Computed values

formula  space group  system  method  calculated smallest direct gap [eV]  median energy of the optical transitions [eV]
ordered Cs$_{0.5}$Rb$_{0.5}$LaO$_2$  P$\bar{6}$m2  [1$\bar{1}$00] axis strained uniaxially by -3%  DD-RSH-CAM  5.561  11.58